First-principles data

formula	system	theory	remark	result
clean Ta(110) surface	Si atom (in C3H9Si; bonded to 3 C, and to 3 Ta of the surface) of reacted SiHMe3 (split into C3H9Si (on Ta) and H (on Ta)), at a coverage of 0.81/nm²	r2SCAN+rVV10	other products may be lower	shortest bond length Si-C 1.89 Å; longest bond length Si-C 1.93 Å; shortest bond length Si-Ta (to the surface) 2.75 Å; longest bond length Si-Ta (to the surface) 2.78 Å; height above the adsorbate-free surface's top heavy atom 2.3 Å
bare InP (110) substrate	Si atom (bonded to 3 C and Cl) of intact adsorbed SiMe3Cl, at a coverage of 0.68/nm²	r2SCAN+rVV10	-	shortest bond length Si-C 1.85 Å; longest bond length Si-C 1.86 Å; bond length Si-Cl 2.13 Å; height above the adsorbate-free surface's top heavy atom 3.1 Å
bare Rh(111)	Si atom (in C2H6Si; bonded to 2 C, and to 3 Rh of the surface) of the adsorbed product of the step SiMe3* → SiMe2* + Me* (earlier: SiMe3(NMe2) dissociates at its bond to NMe2), coverage 1.01 per nm²	r2SCAN+rVV10	the product may have lower forms	shortest bond length Si-C 1.89 Å; longest bond length Si-C 1.90 Å; shortest bond length Si-Rh (to the surface) 2.32 Å; longest bond length Si-Rh (to the surface) 2.81 Å; height above the adsorbate-free surface's top heavy atom 1.9 Å